Calculated properties

According to r²SCAN, an interstitial argon atom (Ar_i) in cubic Al in Fm-3m, cubic (most stable site, Ar takes a site of Al and pushes that atom out, Ar next to 15 Al, host Al displaced off the lattice sites) has an Ar vibrational energy ħω (lowest of three modes, frozen host lattice) of 21 meV, a ħω_2 of Ar in the frozen host (ω_1 ≤ ω_2 ≤ ω_3) of 24 meV and an energy of the highest of the three local vibrational modes of Ar in a frozen host lattice of 25 meV.

At the r²SCAN level, argon interstitial migration in tetragonal Ti2N in P42/mnm, tetragonal (at the highest saddle for diffusion along [001], Ar next to 8 Ti and 4 N) shows a lower Ar vibrational frequency ħω normal to the jump path in a rigid host lattice of 44 meV and an energy ħω of the higher of the two Ar modes transverse to the diffusion path (frozen lattice) of 44 meV.

According to r²SCAN, interstitial Ar in TiSi2 in Cmcm (most stable site, Ar next to 2 Ti and 7 Si, host Si displaced off the lattice sites) has an Ar vibrational energy ħω (lowest of three modes, frozen host lattice) of 26 meV, a ħω_2 of Ar in the frozen host (ω_1 ≤ ω_2 ≤ ω_3) of 31 meV and an energy of the highest of the three local vibrational modes of Ar in a frozen host lattice of 47 meV.

According to r²SCAN, an interstitial argon atom (Ar_i) in orthorhombic TiSi in Pnma, orthorhombic (most stable site, Ar next to 3 Ti and 1 Si, host Si displaced off the lattice sites) has an Ar vibrational energy ħω (lowest of three modes, frozen host lattice) of 31 meV, a ħω_2 of Ar in the frozen host (ω_1 ≤ ω_2 ≤ ω_3) of 32 meV and an energy of the highest of the three local vibrational modes of Ar in a frozen host lattice of 41 meV.

According to r²SCAN, Ar trapped at a vacancy of W in WN in Pm-3m (Ar next to 3 W and 7 N, host N displaced off the lattice sites) has an Ar vibrational energy ħω (lowest of three modes, frozen host lattice) of 26 meV, a ħω_2 of Ar in the frozen host (ω_1 ≤ ω_2 ≤ ω_3) of 26 meV and an energy of the highest of the three local vibrational modes of Ar in a frozen host lattice of 46 meV.

According to r²SCAN, Ar at a vacancy trap on the W sublattice of hexagonal WC in P-6m2, hexagonal (Ar next to 6 C and 7 W) has an Ar vibrational energy ħω (lowest of three modes, frozen host lattice) of 29 meV, a ħω_2 of Ar in the frozen host (ω_1 ≤ ω_2 ≤ ω_3) of 29 meV and an energy of the highest of the three local vibrational modes of Ar in a frozen host lattice of 37 meV.